{"formula": "monoclinic HfO2", "sg": "P21/c", "case": "Sn on Hf's site next to interstitial H, net spin 1 μB at charge 0 and 0 μB at charge -1, in a metastable form at charge -1", "xc": "DFT (r2SCAN)", "remark": "one charge is never the lowest (negative U); such energies were too low in their lab check", "E_em for electron capture at q = 0 (vertical, if radiative) [eV]": 0.23, "vertical photoionization energy for electron emission from charge state -1 [eV]": 2.36}